La2PSe in P4/mmm; r²SCAN+D3(BJ); volume 27.7 Å³/atom